Calculated properties

Task: estimate the PBEsol on HSE06 geometries result for a Sr atom occupying a Zr lattice site adjacent to a C atom occupying an O lattice site in monoclinic ZrO2 (charge -1, spin 1/2, on the O site with 3 Zr at a mean 2.09 Å, about C1 symmetry, nucleus: O with 3 Zr at 2.04 to 2.16 Å, 2.73 Å from the atom with the most spin) (remark: the sign means little, as η is near 1).
Answer: ¹⁷O quadrupole coupling constant 0.34 MHz

Q: What does r²SCAN on HSE06 geometries give for a Ta atom occupying a Hf lattice site adjacent to a N atom occupying an O lattice site in ordered Hf0.5Zr0.5O2 (Pc) (polar orthorhombic phase, Hf and Zr in alternate (001) planes, charge +1, spin 1/2, on the O site with 2 Hf and 1 Zr at a mean 2.11 Å, about C1 symmetry, nucleus: O with 2 Zr at 2.03 to 2.15 Å and 1 Hf at 2.14 Å, 2.86 Å from the atom with the most spin) (remark: this charge is never the stable one)?
A: The ¹⁷O quadrupole coupling constant is 1.71 MHz and the spin density integrated over the atom's Voronoi cell is 0.019 electrons.

Q: What does r²SCAN on HSE06 geometries give for a Lu atom occupying a Hf lattice site adjacent to a Lu atom occupying a Hf lattice site in monoclinic HfO2 (P2_1/c) (charge -1, spin 1/2, about C1 symmetry, nucleus: O with 2 Hf at 2.00 to 2.12 Å and 1 Lu at 2.15 Å, 2.85 Å from the atom with the most spin) (remark: this charge is never the stable one)?
A: The ¹⁷O quadrupole coupling constant is -1.27 MHz and the spin density integrated over the atom's Voronoi cell is 0.050 electrons.

Task: estimate the r²SCAN on HSE06 geometries result for Hg on Ge's site in rutile GeO2 (P42/mnm) (charge -1, spin 1/2, about D2h symmetry, nucleus: O with 3 Ge at 1.87 to 1.90 Å, 4.46 Å from the atom with the most spin, mean of 8 alike).
Answer: ¹⁷O quadrupole coupling constant 7.86 MHz and spin density integrated over the atom's Voronoi cell 0.009 electrons